Compound & Symmetry & Case & Theory & Remark & Energy of defect formation with the Fermi level at the gap centre [eV] \\
\hline
ordered MgTe0.5Se0.5 & Cm & Pm(Mg), under growth conditions most conducive to the defect, on the 2a site at (0.75, 0, 0.21) & r2SCAN+rVV10 with HSE06 band edges & further charges may be stable & 0.77 \\
marcasite-type RuSb2 & Pnnm & V(Ru), defect formation energy minimized over growth conditions & r2SCAN with HSE06 band edges & further charges may be stable & 1.51 \\
WScN3 & R3c & V(Sc), in equilibrium with the competing phases the host would decompose into & r2SCAN with HSE06 band edges & further charges may be stable & 2.66 \\
TiZrPb2O6 & R3m & F(O), Wyckoff position 9b at (0.17, 0.83, 0.29), most favourable chemical potential limit for the defect & r2SCAN with HSE06 band edges & further charges may be stable & -0.06 \\